First-principles data

According to HSE06 hybrid DFT, a K dopant on a Ba site in BaIrGa6 (space group P4/mmm) (1 in 4) has a density of states within about 0.4 eV of the Fermi energy of 0.327 states/eV per atom.

In experiments on Nb (bcc, Im-3m), the work function is 3.99 eV (thermionic). At the HSE06 hybrid DFT level, a (10-10)-oriented surface of Nb (space group P6_3/mmc) (4.7 Å film) shows a work function φ of 3.88 eV.

According to WC, a (101)-oriented surface of VMoTaO6 (space group P-42_1m) (8.3 Å film) has a CBM depth below vacuum of 4.46 eV.

At the MACE-MPA-0 (machine-learned potential) level, the (010) surface of RbLiO (space group Pnma) (8.7 Å film) shows a specific surface energy of 0.53 J/m².